DFT results

HfZrC (space group P3m1), substitutional N on the C site, 1 out of 9 by MACE-MPA-0 (machine-learned potential) → substitution energy -1.8 eV
Z phase (NbCrN), substitutional B on the N site, 1 out of 8 by PBEsol → substitution energy 2.3 eV
Zr$_2$TiGeO$_8$ (space group Cmmm), substitutional S on the O site (next to 1 Ge and 2 Zr), 1 out of 32 by LDA (remark: doubtful: it includes the strain energy of another functional's geometry) → substitution energy 4.7 eV
In2GaP2As (space group P-3m1), Sn substituting for As, 1 in 4 by r2SCAN (remark: doubtful) → substitution energy 0.5 eV